When cubic yttrium monoantimonide (YSb) in F-43m is calculated with HSE06, the calculated smallest direct gap is 2.156 eV.

We ran HSE06+D3(BJ)-ATM on an ultrathin sheet of indium(II) sulfide (InS) (in-plane uniaxial ε = +1.6%, ⊥ shortest lattice translation) and found that its calculated smallest direct gap is 2.820 eV.

We ran MS2 on monoclinic KInP<sub>2</sub>S<sub>7</sub> in C2 (+1.5% equibiaxial strain in (010)) and found that its calculated smallest direct gap is 2.635 eV.

We ran HSE06@PBE on tetragonal ordered Ba<sub>0.5</sub>Sr<sub>0.5</sub>HfO<sub>3</sub> in P4/mmm (shear strain of +4.5% between the [001] and [110] directions) and found that its calculated smallest direct gap is 5.423 eV.

When monoclinic In<sub>3</sub>P<sub>2</sub>As in Cc (+0.5% strain applied along the [001] axis) is calculated with PBEsol+D3(BJ), the calculated smallest direct gap is 0.232 eV.

When tetragonal sodium lanthanum titanate (NaLaTi<sub>2</sub>O<sub>6</sub>) in P4/mmm is calculated with r2SCANh, the calculated smallest direct gap is 3.414 eV.

We ran HSE06 on ZnMnO3 in I4/mcm (remark: doubtful: the step to a band edge, which was taken from another method's bands, may not hold here) and found that its calculated smallest direct gap is 1.968 eV.

We ran PBE on orthorhombic ordered Sn<sub>0.5</sub>Ge<sub>0.5</sub>O<sub>2</sub> in Cmmm and found that its calculated smallest direct gap is 0.628 eV.

When tetragonal tin(IV) sulfide (SnS<sub>2</sub>) in I-42d (-4.5% equibiaxial strain in (100)) is calculated with HSE06@PBE, the calculated smallest direct gap is 2.423 eV. Measurements on unstrained SnS2 (CdI2 type, P-3m1) find a smallest direct gap of 2.88 eV (single crystal, forbidden direct transitions, optical absorption).

We ran PBE on rhombohedral YInGa<sub>2</sub>O<sub>6</sub> in R3 (+1% equibiaxial strain in (10-10)) and found that its calculated smallest direct gap is 2.291 eV.

We ran PBE on tetragonal ordered Sn<sub>0.5</sub>Ge<sub>0.5</sub>Se<sub>2</sub> in I-4 (+1.5% equibiaxial strain in (001), other strain components zero) and found that its calculated smallest direct gap is 1.447 eV.

We ran PBE on SbAlP2 in Cm and found that its calculated smallest direct gap is 0.672 eV.